DFT results

Formula	Symmetry	Method	Incompressibility [GPa]
CsScP2Se6	P312	DFT (r2SCAN)	18